Computed values

When InPb2NaCl8 (space group P2/m, No. 10) is calculated with hybrid DFT (HSE06), the theoretical minimum direct band gap is 3.72 eV, the theoretical electronic band gap E_g with SOC included is 3.46 eV and the theoretical spin-orbit-corrected direct band-gap energy is 3.48 eV.
We ran DFT (r2SCAN) on ZnFeSb2 (space group P-3m1, No. 164) and found that its Drude plasma frequency is 3.86 eV, its Fermi velocity v_F (rms) is 4.63 ×10⁵ m/s, its ρ_0λ product is 16.8 ×10⁻¹⁶ Ω m², its smallest intraband plasma frequency is 3.24 eV, its largest intraband plasma frequency is 4.14 eV and its product of bulk resistivity and mean free path (ρ_0λ) along the optimal axis is 14.9 ×10⁻¹⁶ Ω m².
When Y7O6F9 (space group C2, No. 5) is calculated with DFT (r2SCAN), the incompressibility K is 111 GPa.
We ran DFT (r2SCAN) on InAu2Nd (space group Fm-3m, No. 225) and found that its average atomic basin volume of neodymium from Bader analysis is 18.4 Å³, its average atomic basin volume of gold from Bader analysis is 25.2 Å³ and its average atomic basin volume of indium from Bader analysis is 20.4 Å³.
When Ti9Ni2Ru18B8 (space group P4/mbm) is calculated with DFT (r2SCAN), the magnetic moment at the Ni site is 0.93 Bohr magnetons.
When IrRhLa2P2O2 (space group P-4m2, No. 115) is calculated with DFT (r2SCAN), the reflectivity for light of wavelength 450 nm is 34 %, the reflectivity for light of wavelength 550 nm is 36 %, the reflectivity for light of wavelength 633 nm is 29 % and the reflectivity for light of wavelength 650 nm is 28 %.
We ran hybrid DFT (HSE06) on SnPaBr6 (space group C2/m, No. 12) and found that its theoretical energy band gap is 3.1 eV.
We ran GW (G₀W₀@r²SCAN) on Sr4Ba3O7 (space group Immm, No. 71) and found that its theoretical minimum direct band gap is 4.53 eV, its renormalisation factor Z at the valence-band maximum is 0.76, its Z factor at the conduction band edge is 0.84, its theoretical electronic band gap E_g with SOC included is 4.45 eV and its theoretical spin-orbit-corrected direct band-gap energy is 4.47 eV.
We ran DFT (r2SCAN) on ScHo3O6 (space group R-3, No. 148) and found that its elastic shear modulus is 71.1 GPa, its modulus of elasticity in tension is 186 GPa, its Poisson's ratio is 0.31, its calculated density is 7.63 g/cc, its incompressibility K is 164 GPa and its universal anisotropy index A^U is 0.27.
When TiU2Cs2S6 (space group C2/m, No. 12) is calculated with r²SCAN+rVV10, the current spin polarization is 100 %.
We ran DFT (r2SCAN) on PbAcAg2F8 (space group P-1) and found that its Drude plasma frequency is 0.41 eV, its Fermi velocity v_F (rms) is 0.37 ×10⁵ m/s, its ρ_0λ product is 119 ×10⁻¹⁶ Ω m², its smallest intraband plasma frequency is 0.30 eV, its largest intraband plasma frequency is 0.50 eV and its product of bulk resistivity and mean free path (ρ_0λ) along the optimal axis is 80.2 ×10⁻¹⁶ Ω m².
When Sr3MgPt3 (space group Cmcm) is calculated with DFT (r2SCAN), the ρ × λ (worst axis) is 30.1 ×10⁻¹⁶ Ω m².